Simulation summary

When ordered CsCl0.6Br0.4 (space group #65) (uniaxial [010] strain of +1%) is calculated with vdW-DF-cx, the energy relative to the unstrained structure is 0.315 meV/atom and the stress along the uniaxial loading direction (positive for tension) is 0.283 GPa.
When ZnTe (under biaxial strain of +1% in the (110) plane) is calculated with WC, the energy relative to the unstrained structure is 1.669 meV/atom and the mean biaxial stress (tension positive) is 0.899 GPa.
We ran PET-MAD-S 1.6 (machine-learned potential) on InGaN2 (space group P3m1) (+2.4% uniaxial strain along [1-100], other dimensions held) and found that its energy relative to the unstrained structure is 5.934 meV/atom and its stress along the uniaxial loading direction (positive for tension) is 5.878 GPa.
When B1 InN ((001)-plane biaxial strain: +1.5%, cell clamped out of plane) is calculated with GFN1-xTB (tight binding), the energy relative to the unstrained structure is 6.890 meV/atom and the mean biaxial stress (tension positive) is 4.476 GPa.
When TiO2 (space group #152) (uniaxial [0001] strain of -1.5%) is calculated with Buckingham (force field), the energy relative to the unstrained structure is 0.324 meV/atom and the stress along the uniaxial loading direction (positive for tension) is -0.320 GPa.
We ran PET-OMAD-S (machine-learned potential) on Ti2Nb3CN4 (space group #71) (under biaxial strain of -1.2% in the (010) plane) and found that its energy relative to the unstrained structure is 6.060 meV/atom and its mean biaxial stress (tension positive) is -8.304 GPa.
When ordered In0.5Ga0.5As (space group #156) (under biaxial strain of -3% in the (10-10) plane) is calculated with PBE, the energy relative to the unstrained structure is 17.81 meV/atom and the mean biaxial stress (tension positive) is -3.595 GPa.
When AgAl4 (space group P-6m2) (-1% biaxial strain in the (11-20) plane) is calculated with EAM (force field) (remark: doubtful: it relaxed to a cell whose proportions differ from the given one's by over 8%), the energy relative to the unstrained structure is 1.483 meV/atom and the mean biaxial stress (tension positive) is -1.414 GPa.
We ran MACE-MPA-0 (machine-learned potential) on YNb (space group Cm) (-1% uniaxial strain along [100]) (remark: doubtful: it relaxed to a cell whose proportions differ from the given one's by over 8%) and found that its energy relative to the unstrained structure is 0.413 meV/atom and its stress along the uniaxial loading direction (positive for tension) is -0.563 GPa.
When RuCo3Si4 (space group #146) (under biaxial strain of +3% in the (0001) plane) is calculated with PBE (remark: doubtful), the energy relative to the unstrained structure is 22.18 meV/atom.
When layered LiNiO2 (space group R-3m) (+0.8% biaxial strain in the (0001) plane) is calculated with PET-OMat-S (machine-learned potential), the energy relative to the unstrained structure is 0.984 meV/atom and the mean biaxial stress (tension positive) is 2.236 GPa.
When ordered Hg0.5Zn0.5S (space group #156) (uniaxial [0001] strain of +0.8%) is calculated with Stillinger-Weber (force field), the energy relative to the unstrained structure is 0.380 meV/atom and the stress along the uniaxial loading direction (positive for tension) is 0.671 GPa.
We ran SevenNet-0+D3(BJ) (machine-learned potential) on ordered ZnSe0.4Te0.6 (space group #160) (under biaxial strain of -1% in the (10-10) plane) and found that its energy relative to the unstrained structure is 1.172 meV/atom and its mean biaxial stress (tension positive) is -0.733 GPa.
We ran EAM (force field) on Al2Cu (space group #164) (uniaxial [1-100] strain of +1.5%) (remark: doubtful: it relaxed to a cell whose proportions differ from the given one's by over 8%) and found that its energy relative to the unstrained structure is 1.060 meV/atom and its stress along the uniaxial loading direction (positive for tension) is 1.602 GPa.
We ran PET-OMAD-S (machine-learned potential) on Sc3In3GaN7 (space group #160) (under biaxial strain of +0.75% in the (0001) plane) and found that its energy relative to the unstrained structure is 1.732 meV/atom and its mean biaxial stress (tension positive) is 3.175 GPa.
We ran LDA on K2SnCl6 (space group #225) (uniaxial [110] strain of +2.4%) and found that its energy relative to the unstrained structure is 0.850 meV/atom and its stress along the uniaxial loading direction (positive for tension) is 0.582 GPa.
When Cs2FeGaS4 (space group #5) ((001)-plane biaxial strain: +3%, cell clamped out of plane) is calculated with SevenNet-l3i5 (machine-learned potential), the energy relative to the unstrained structure is 4.574 meV/atom and the mean biaxial stress (tension positive) is 0.695 GPa.
When Ga2AlAs3 (space group P3m1) (+1.5% biaxial strain in the (0001) plane) is calculated with r²SCAN+rVV10, the energy relative to the unstrained structure is 5.036 meV/atom and the mean biaxial stress (tension positive) is 2.428 GPa.
When RbRu2Ge2 (space group Fddd) (-2% biaxial strain in the (100) plane) is calculated with PBE, the energy relative to the unstrained structure is 6.495 meV/atom and the mean biaxial stress (tension positive) is -2.293 GPa.
We ran PBEsol on ordered Sn0.125Si0.375Ge0.5 (space group #38) ((010)-plane biaxial strain: -3%, cell clamped out of plane) and found that its energy relative to the unstrained structure is 23.10 meV/atom and its mean biaxial stress (tension positive) is -5.566 GPa.
When WTi3Si4 (space group #6) (uniaxial [100] strain of +1%) is calculated with PET-OMat-S (machine-learned potential), the energy relative to the unstrained structure is 1.344 meV/atom and the stress along the uniaxial loading direction (positive for tension) is 2.868 GPa.
We ran PBEsol on t-HfO2 (uniaxial [001] strain of +2%) and found that its energy relative to the unstrained structure is 3.766 meV/atom and its stress along the uniaxial loading direction (positive for tension) is 5.780 GPa.
We ran PBE on rock salt SnSe (under biaxial strain of -0.8% in the (001) plane) and found that its energy relative to the unstrained structure is 1.579 meV/atom and its mean biaxial stress (tension positive) is -1.130 GPa.
When Pb3Ge13 (space group #156) (sheared by +1.5% between the [1-100] and [0001] axes) is calculated with LAK (remark: doubtful: it includes the strain energy of another functional's geometry), the energy relative to the unstrained structure is 0.546 meV/atom.
We ran MACE-MPA-0 (machine-learned potential) on BiSbO4 (space group #65) (under biaxial strain of +1.6% in the (001) plane) and found that its energy relative to the unstrained structure is 5.584 meV/atom and its mean biaxial stress (tension positive) is 3.739 GPa.
When PtNi2Cu4 (space group #160) (uniaxial [0001] strain of -1%) is calculated with PET-OMat-S (machine-learned potential), the energy relative to the unstrained structure is 0.926 meV/atom and the stress along the uniaxial loading direction (positive for tension) is -2.396 GPa.
We ran MACE-MPA-0 (machine-learned potential) on Mg3CdZn2O6 (space group #8) (under biaxial strain of -1.2% in the (001) plane) and found that its energy relative to the unstrained structure is 2.071 meV/atom and its mean biaxial stress (tension positive) is -2.179 GPa.
When Li4CuAsF3 (space group P6/mmm) (+0.75% uniaxial strain along [0001]) is calculated with PET-OMat-S (machine-learned potential), the energy relative to the unstrained structure is 0.196 meV/atom and the stress along the uniaxial loading direction (positive for tension) is 0.626 GPa.
We ran PET-MAD-S 1.6 (machine-learned potential) on Al3As2Sb (space group P3m1) (+1.5% shear strain between [11-20] and [1-100]) and found that its energy relative to the unstrained structure is 0.572 meV/atom and its shear stress component is 0.517 GPa.
When TaNb3C2N2 (space group #25) (under biaxial strain of +1% in the (001) plane) is calculated with PET-OMAD-S (machine-learned potential), the energy relative to the unstrained structure is 4.205 meV/atom and the mean biaxial stress (tension positive) is 6.068 GPa.
We ran MACE-MPA-0 (machine-learned potential) on cinnabar-type HgSe (under biaxial strain of +3% in the (10-10) plane) and found that its energy relative to the unstrained structure is 1.517 meV/atom and its mean biaxial stress (tension positive) is 0.365 GPa.
We ran PBEsol on Ba2ZrSnO6 (space group #123) ((001)-plane biaxial strain: +1%, cell clamped out of plane) and found that its energy relative to the unstrained structure is 3.018 meV/atom and its mean biaxial stress (tension positive) is 3.596 GPa.